Calculated properties

LiAgGa$_2$Te$_4$ (space group I$\bar{4}$), neutral V$_{\mathrm{Ag}}$, Ag-rich by r²SCAN+rVV10 => defect formation energy 0.74 eV